First-principles data

Q: What does r2SCAN+rVV10 give for KAgMgCl6 (C2)?
A: The hole mass (at 12° from [10−1]) is 2.3 m_e, the hole mass (along b) is 10 m_e and the hole mass (at 12° from [101]) is 23 m_e.

Task: estimate the DFT-r2SCAN result for Mg2Ga6Sn (Imm2, no. 44).
Answer: states at the Fermi level 0.32 per eV per atom

Q: What does DFT-r2SCAN give for Hf4NS5 (C2/m, no. 12)?
A: The plasma frequency is 2.58 eV, the rms Fermi velocity is 4.57 ×10⁵ m/s, the resistivity times mean free path is 35.8 ×10⁻¹⁶ Ω m², the lowest plasma frequency is 1.27 eV, the highest plasma frequency is 3.78 eV and the resistivity times mean free path along best axis is 17.3 ×10⁻¹⁶ Ω m².

Q: What does r2SCAN+U+rVV10 give for KPbCoCl5 (C2/c, no. 15)?
A: The sizes of spin moments (with spin-orbit coupling, Co) is 2.59 μB.